Simulation summary

Formula, Symmetry, Method, Bulk modulus K [GPa]
ordered Nb0.4Ta0.6C, #12, PET-MAD-S 1.6 (machine-learned potential), 238